formula; symmetry; theory; bulk elastic modulus [GPa]
Al3PtSc3Ge2; P-62m; r²SCAN; 114
Ba2Al2As3; C2/m; r²SCAN+rVV10; 43
Sc8O2N; P-3m1; r²SCAN; 78
AlMoNbTi; P4mm; r²SCAN; 162
CuCo2As2O8; P-1; r²SCAN+U; 81
In2PtSc; Cmcm; r²SCAN; 109
WMgYNaO6; P21; r²SCAN; 141
BaPt6B2; P6/mmm; r²SCAN; 163
AuNiF6; R-3; r²SCAN+U; 40
BaCa2Si3O9; P-1; r²SCAN; 86
SnPt6Te2; I4mm; r²SCAN; 145
Al3InY4; P4/mmm; r²SCAN; 65